Simulation summary

According to r2SCAN+U, trigonal Tl3Mg2CoF9 in P-3m1 has a principal component of the electric field gradient at the magnesium site of 0.011 ×10²¹ V/m², a Mg quadrupolar asymmetry parameter ηQ of 0.02, an absolute value of eQV_zz/h at the magnesium nucleus of 0.051 MHz, a highest NQR transition frequency for Mg of 0.015 MHz, a principal component of the electric field gradient at the cobalt site of 8.96 ×10²¹ V/m² and a Co quadrupolar asymmetry parameter ηQ of 0.00.
According to r2SCAN meta-GGA, La2Ru2Sn in C2/c has a Fermi-level density of states of 0.34 per eV per atom.
According to HSE06 hybrid DFT, hexagonal MgCuP in P63mc has a calculated bandgap of 1.00 eV.
At the r2SCAN meta-GGA level, Ca3ZnGa3 in C2/m shows a CIE 1976 lightness of 80, an a* (CIELAB colour) of -2, a b* coordinate in CIELAB colour space of 9 and a C* of 9.
According to r2SCAN meta-GGA, SrPtN in P4/mmm has a Sr-4d N(EF) per eV per Sr atom of 0.19, a Pt-5d N(EF) per eV per Pt atom of 0.34 and a N-2p N(EF) per eV per N atom of 0.32.
According to r2SCAN meta-GGA, orthorhombic BaCaGe in Pnma has an average Bader charge of Ba of 1.12 e, an average Bader charge of Ca of 1.30 e and an average Bader charge of Ge of -2.42 e.
At the r2SCAN + SOC level, triclinic C20H14N2O8 in P-1 shows a spin-orbit-induced spin splitting in the valence band of 0.00 meV, a valence-band spin-splitting strength αv of 0.00 eV Å, a spin splitting of the conduction band of 0.00 meV and a conduction-band spin-splitting coefficient α of 0.00 eV Å.
According to r2SCAN shifted to the HSE06 gap, rhombohedral Rb2Cd(CO3)2 in R-3m has a real part of the refractive index at 589 nm with the electric field perpendicular to c of 1.70 and a refractive index n in the crystallographic c direction at λ = 589 nm of 1.55.
According to r2SCAN+U, orthorhombic Cs3TiF6 in Immm has a nearest-neighbour Ti–F distance of 1.97 Å and a nearest-neighbour Cs–F distance of 2.80 Å.
At the r2SCAN meta-GGA level, tetragonal Nb2MoSn in P42/mmc shows an absolute value of eQV_zz/h at the molybdenum nucleus of 0.841 MHz, a highest NQR transition frequency for Mo of 0.252 MHz, a principal component of the electric field gradient at the tin site of -3.09 ×10²¹ V/m² and a Sn quadrupolar asymmetry parameter ηQ of 0.51.
According to r2SCAN meta-GGA, tetragonal PtAu5Zn8 in I-4 has a Fermi-level density of states of 0.29 per eV per atom.
According to r2SCAN meta-GGA, hexagonal UCuGa in P63/mmc has a highest spin moment in any atom-centred sphere of 2.32 Bohr magnetons and an altermagnetic stabilisation energy, min E_other − min EAM of -397 meV per magnetic atom.